First-principles data

We ran r2SCAN+rVV10 on AgBO2 in C2/c and found that its shortest interatomic distance involving Ag is 2.179 Å.